C10H10ClNO3 [P21] | r²SCAN+rVV10 | theoretical min. direct gap 3.67 eV